First-principles data

1. Q³ α-cristobalite SiO2(101) surface (4.9 SiOH nm⁻²), band of the O-H stretch of weakly hydrogen-bonded OH bonded to Si (the higher in wavenumber of 2 such; 4 modes per cell) at the reacting site after the step O-MoOCl3* + H2O → O-MoOCl2(OH)* + HCl (earlier: MoOCl4 binds at O-H and loses Cl as HCl), A_cell = 1.6 nm²: r²SCAN+rVV10 (remark: the product may have lower forms) d_avg of the bonds involved in the stretching mode 0.967 Å, bond-projected interatomic force constant in Cartesian coordinates 47.9 eV/Å², dHB(H···O) 2.43 Å
2. a-Ga-Zn-O (cation ratio Ga:Zn = 2:1), Ga atom (bonded to 4 O; 3.01 Å from the defect) at interstitial H (charge -1; as a hydroxyl; nearest metals Ga at 2.5 Å, Zn at 2.5 Å, Zn at 2.5 Å, Ga at 3.0 Å and Ga at 3.0 Å): LAK on r²SCAN geometries (remark: such values missed their lab check; a learned potential made the glass; metals trap two of the electrons; includes a lasting rearrangement of the glass) ⁷¹Ga quadrupole coupling C_Q (eQV_zz/h) -13.8 MHz
3. GaAl3P4 [P-43m], Li on Ga's site, an ordered alloy: r²SCAN with HSE06 band edges (remark: a further charge may be stable) maximum stable charge state, q_max 4 e, lowest thermodynamically stable charge state -2 e
4. zinc-blende ZnSe [F-43m], P on Se's site, net spin 1 μB at charge 0 and 0 μB at charge -1: HSE06 (0/−) defect level above the top of the valence band 0.35 eV, (0/−) defect level below the bottom of the conduction band 2.07 eV [experiment: ZnSe (F-43m): defect level above the valence band = 700 meV (for P, acceptor)]
5. gas-phase reaction MoCl5 + cyclo[OSiH2OSiH2OSiH2OSiH2] → Mo(OSiH2OSiH2OSiH2OSiH2Cl)Cl4, second reactant: a molecular model of a siloxane ring of four Si; surface modeled: silica: ωB97X-D3(BJ) (remark: the new group bends back onto the metal, which a surface may not allow) d(Mo–Cl) of the broken bond in the product 5.10 Å
6. In-Ga-Zn oxide (amorphous, 1:3:6 metal atomic ratio), Zn atom (bonded to 4 O; 3.47 Å from the defect) at interstitial H (charge -1; as a hydroxyl; nearest metals Ga at 2.5 Å, Zn at 2.7 Å, Ga at 2.8 Å, Zn at 2.9 Å and In at 2.9 Å): LAK on r²SCAN geometries (remark: such values missed their lab check; a learned potential made the glass; metals trap two of the electrons, and in HSE06 such forms are almost never as stable as charge +1; includes a lasting rearrangement of the glass) zinc-67 quadrupolar coupling C_Q 19.0 MHz
7. monoclinic HfO2(001) between Ti3AlC(001) electrodes, Al atom (bonded to 7 Ti at 2.72 to 2.90 Å, 1 Al at 2.74 Å and 1 Hf at 3.35 Å; bonded to the added Al; in the electrode's outer plane) at Al on Ti's site (in the electrode's outer plane) in a stack: PBEsol ΔSCF on r²SCAN geometries (remark: atoms' shifts narrowly missed their lab check; one small model of the interface; the stack's own moments are left out; the frozen core made Al's shifts 12% off in test molecules) Al 2p BE shift vs. the same atom without the defect 0.19 eV, Al 2p core-level shift in the initial-state approximation, with respect to the same atom in the absence of the defect 0.17 eV, final-state contribution to the Al 2p core-level shift relative to the same atom without the defect 0.02 eV
8. ZnO (zinc oxide), Si-vacancy pair (Si_Zn–v_O), net magnetization 1 μB (q = +3), 0 μB (q = +2): HISS (remark: one charge is never the lowest (negative U); the pair isn't bound at some charges; such barriers missed their lab check, and real ones can be far lower) Eb (Marcus), electron capture, q = +3 0.04 eV, ΔEb for hole capture, q = +2 (classical, from potential energy curves along the configuration coordinate) 0.10 eV, non-radiative hole-capture barrier by Marcus theory, starting from charge state +2 0.11 eV
9. gas-phase silylation MoO2(acac)2 + SiH2Cl2 → MoO2(SiHCl2)(acac) + Hacac, Hacac: acetylacetone (enol), acac: acetylacetonate: ωB97M-V//ωB97X-D3(BJ) (remark: not checked against measurements; a species has a lower, rearranged form) ΔH_rxn at 298 K 82.9 kJ/mol, reaction free energy ΔG at 100 °C and 1 bar 72.0 kJ/mol, reaction free energy ΔG at 200 °C and 1 bar 69.4 kJ/mol, reaction free energy ΔG at 300 °C and 1 bar 66.9 kJ/mol, reaction free energy ΔG at 400 °C and 1 bar 64.5 kJ/mol
10. the aqueous reaction Br2 + GeH2(GeH3)2 → GeH3Br + GeH2Br(GeH3), undissociated molecules at 1 mol/L in pure water, no explicit solvent: LC-ωPBE-D3(BJ)/SMD//B3LYP-D4 (remark: checked against only a few measurements) free energy of reaction ΔGr (T = 25 °C) -240.6 kJ/mol
11. WSe2 (tungsten diselenide), Se recoil, 2H form, struck atom bound to 3 tungsten atoms, supercell of 150 atoms at 0 K on the r2SCAN+rVV10 lattice, initial momentum approx. 3° off [10-10] and 65° off the direction toward a bonded neighbour, its line passing 1.5 Å from the W site 3.9 Å further on: r²SCAN molecular dynamics maximum kinetic energy of any atom other than the PKA at a recoil energy of 6.91 eV 1.2 eV, maximum kinetic energy of any atom other than the PKA at a recoil energy of 9.95 eV 1.2 eV, maximum kinetic energy of any atom other than the PKA at a recoil energy of 11.9 eV 1.3 eV, maximum kinetic energy of any atom other than the PKA at a recoil energy of 14.3 eV 2.5 eV, maximum kinetic energy of any atom other than the PKA at a recoil energy of 17.2 eV 2.6 eV, maximum kinetic energy of any atom other than the PKA at a recoil energy of 20.6 eV 3.5 eV
12. amorphous InGaZnO4 surface model (OH coverage = 6.9 nm⁻²), band of the rock of CH3 bonded to C (mixed with the C-C stretch of CH3 bonded to C; the highest in wavenumber of 3 such; one mode per cell) at the reacting site before the step O-SiH2(NHtBu)* + H2O → O-SiH2(OH)* + tBuNH2 (earlier: SiH2(NHtBu)2 binds at O-H and loses NHtBu as tBuNH2), A_cell = 1.2 nm²: r²SCAN+rVV10 (remark: such values missed their lab check in r2SCAN+rVV10; one small patch, and a learned potential made the glass) ω_harm 1219 cm^-1
13. CH3OH* dissociation to CH2OH* and H* on Mo/Si-terminated t-MoSi2(110): rev-vdW-DF2 (remark: the barrier may be too low, as DFT didn't follow the whole path) r(C···H) of the scissile bond in the transition structure 1.73 Å, magnitude of the imaginary frequency at the transition state in the rigid-slab approximation 575 cm^-1, Q_ads^TS (Bader, net) -0.47 e, change in forward activation energy on including zero-point energy -0.17 eV
14. reaction Ni(CH2CHCH2)(Cp)* + O* → Ni(CH2CHCH2)* + cyclo[CH(O)CHCHCHCH]* on Ni(111): rev-vdW-DF2 (remark: this method missed its lab check; the path may rise further; a lower minimum lies just before the saddle; only an estimate, as no saddle converged) Ea relative to separately adsorbed reactants 0.33 eV
15. As2Se3 (arsenic triselenide) [C2/m], Te replacing Se (Te_Se), Wyckoff position 4i, 3-fold coordinated by As at 2.62 Å on average, chemical potentials chosen to minimize the formation energy, μ_Te = -0.01 eV and μ_Se = -0.2 eV referenced to the elements: r²SCAN+rVV10 with HSE06 band edges (remark: a lower state may be missing; not checked against measurements) formation energy in the 0 charge state with the Fermi level at the valence band maximum -0.02 eV, energy of defect formation with the Fermi level at the gap centre -0.02 eV
16. polar orthorhombic (Pca21) Hf0.5Zr0.5O2 with Ca on 6.25% of the cation sites and compensating vacancies on 3.12% of the O sites, clamped to the polar phase's (001) plane at 0% biaxial strain, in its own lowest orientation, one quasi-random Hf15Zr15Ca2O62 cell: r²SCAN+rVV10 effective coordination number of calcium 5.9, mean interatomic distance from Ca to its bonded neighbors 2.308 Å, effective coordination number of hafnium 6.6, mean interatomic distance from Hf to its bonded neighbors 2.125 Å, effective coordination number of zirconium 6.5, mean interatomic distance from Zr to its bonded neighbors 2.139 Å
17. zircon-type ZrSiO4, N replacing O (N_O), net magnetization 1 μB (q = 0), 0 μB (q = -1): HISS (remark: such barriers missed their lab check, and real ones can be far lower) height of the crossing point above the initial-state minimum in the configuration coordinate diagram, electron capture at q = 0 1.73 eV, Eb (Marcus), electron capture, q = 0 1.47 eV, ΔEb for hole capture, q = -1 (classical, from potential energy curves along the configuration coordinate) 0.66 eV, non-radiative hole-capture barrier by Marcus theory, starting from charge state -1 0.66 eV
18. clean c-TaN(100) with a distorted structure, C atom (bonded to 2 F and C, and to Ta of the surface; C-F 1.37 to 1.47 Å, C-C 1.51 Å, C-surface Ta 2.28 Å) of intact adsorbed hexafluorobutadiene, areal coverage of 0.65 per square nanometer: r²SCAN on r²SCAN+rVV10 geometries (remark: the thin slab distorts; the surface is metastable, as it has a lower form; at best metastable, as a reacted form is lower) atoms-in-molecules (AIM) charge on C in the ground state 0.80 e, Q_Bader of C (final state, incl. core-hole charge) 0.06 e, adsorbate's uptake of Bader electrons in response to core ionisation (overstates the charge transfer) 0.80
19. ordered Ga0.75Al0.25P [P-43m], Pb replacing Ga (Pb_Ga), chemically ordered alloy, growth conditions giving the lowest formation energy, Δμ(Pb) = -0.04 eV, Δμ(Ga) = -1 eV with respect to elemental Pb and Ga: r²SCAN with HSE06 band edges (remark: not checked against measurements) formation energy in the +1 charge state with the Fermi level at the valence band maximum 0.03 eV, formation energy in the 0 charge state with the Fermi level at the valence band maximum 1.62 eV, formation energy in the -1 charge state with the Fermi level at the valence band maximum 3.63 eV, energy of defect formation with the Fermi level at the gap centre 1.17 eV
20. oxygen interstitial near the heterointerface of an amorphous HfO2 film on amorphous In2O3, at a depth of 1.0 Å in amorphous In2O3 from interface 1, first shell of 1 Hf + 2 In for defect charge +2 and 2 Hf + 2 In for -2: HSE06 (remark: one site in one model; a metastable level; the glass itself may hold the carrier; the defect moves or rebonds away from this site; not converged with the cell's size; this method missed its lab check; includes rebonding) vertical charge transition level above the VBM of amorphous In2O3 (charge +1 → 0) 2.86 eV, E(q = 0, geometry of q = +1) − E(q = 0, relaxed geometry) 2.16 eV, vertical charge transition level above the VBM of amorphous In2O3 (charge 0 → +1) 0.00 eV, E(q = +1, geometry of q = 0) − E(q = +1, relaxed geometry) 0.70 eV, ΔQ between the relaxed geometries of charge states +1 and 0 14.7 amu^½ Å
21. gaseous BMe2(NiPr2)⁺, doublet, cation of: (diisopropylamino)dimethylborane: ωB97X-D3(BJ) center-to-ligand B-C separation 1.560 Å, B–N interatomic distance 1.506 Å, C-B-C bond angle 124 degrees, θ(C–B–N) 118 degrees
22. layered hexagonal GaN co-doped with 16.7 cat% Zn and 16.7 cat% Hf, held flat, εxx = εyy = 0% referred to the wurtzite phase's (0001) plane, one SQS realization, Ga32Zn8Hf8N48: r2SCAN (remark: not checked against measurements) relative energy with respect to the wurtzite film 371.6 meV per formula unit
23. gas-phase dissociative ionization e⁻ + SiCl3(NMe2) → SiCl3 + NMe2⁺ (rearranged) + 2 e⁻: ωB97M-V//ωB97X-D3(BJ) (remark: not checked against measurements) minimum energy thermochemically required for the reaction at 0 K 9.97 eV
24. pre-reaction complex of the gas-phase ligand exchange TiH2Cl2 + BH3 → TiH3Cl + BH2Cl, spin-zero state: ωB97X-D3(BJ) B–Cl separation for the bond created by the reaction 3.69 Å, Mayer bond order of the B–Cl bond formed in the reaction 0.00